- YPd9In2 [No. 123], O(i)[0], 24-atom supercell, referenced to the pure elements: SevenNet-l3i5 (machine-learned potential) formation enthalpy -0.90 eV
- Cd2HgZnS4 [I-4], neutral S interstitial, 32-atom cell, from the pure elements: r²SCAN+D4 formation enthalpy 1.49 eV
- YMn2Al2C [P4/mmm], neutral Mn vacancy, 24-atom cell, from the pure elements: r²SCAN formation enthalpy 1.67 eV
- Sr3Au2Sn2 [No. 12], v(Sn)[0], 28-atom supercell, referenced to the pure elements: r²SCAN formation enthalpy 1.48 eV
- La4As3Se [No. 13], v(As)[0] (site 1 of 3), 32-atom supercell, referenced to the pure elements: PET-OMat-S (machine-learned potential) formation enthalpy 3.76 eV
- LaPtAlSi2 [No. 107], La(i)[0], 45-atom supercell, referenced to the pure elements: PBEsol formation enthalpy 4.27 eV
- In6NP5 [No. 25], N(i)[0], 24-atom supercell, referenced to the pure elements: PBEsol formation enthalpy 1.70 eV
- Cd5Zn3S7Se [No. 156], Se(S)[0] (site 7 of 7), 48-atom supercell, referenced to the pure elements: vdW-DF3-opt2 (remark: doubtful: it includes the strain energy of another functional's geometry) formation enthalpy 0.33 eV
- Pb2STe [No. 2], v(S)[0], 32-atom supercell, referenced to the pure elements: HSE06 (remark: doubtful: it includes the strain energy of another functional's geometry) formation enthalpy 2.15 eV
- UNi2P2 [I4/mmm], neutral Ni vacancy, 25-atom cell, from the pure elements: optPBE-vdW (remark: doubtful: it includes the strain energy of another functional's geometry) formation enthalpy 0.53 eV
- ZnGaAlSe3Te [No. 1], Al(Zn)[0], 35-atom supercell, referenced to the pure elements: r²SCAN formation enthalpy 1.23 eV
- LaIr2GaGe [No. 129], Ga(Ge)[0], 30-atom supercell, referenced to the pure elements: PET-OMAD-S (machine-learned potential) formation enthalpy 0.34 eV